Calculated properties

Task: estimate the result of a mean-field microkinetic model on r2SCAN+rVV10//rev-vdW-DF2 (worse than guessing on published processes) for the HfCl4/SiH3CH3 thermal ALD process for HfSi on Si-terminated HfSi(210) (b < c < a setting) (doses: 10 Pa for 2 s then 100 Pa for 10 s, with 5 s purges) (remark: this model missed its lab check; saturation is unsure, as dense layers rebuild the surface; no growth of HfSi, with solid SiC favoured; that may be false, as this functional puts deposition too far uphill).
Answer: net growth per cycle of hafnium at a deposition temperature of 100 °C 0.00 atoms/nm², net growth per cycle of silicon at a deposition temperature of 100 °C 0.00 atoms/nm², net growth per cycle of hafnium at a deposition temperature of 200 °C 0.00 atoms/nm², net growth per cycle of silicon at a deposition temperature of 200 °C 0.00 atoms/nm², net growth per cycle of hafnium at a deposition temperature of 300 °C 0.00 atoms/nm² and net growth per cycle of silicon at a deposition temperature of 300 °C 0.00 atoms/nm²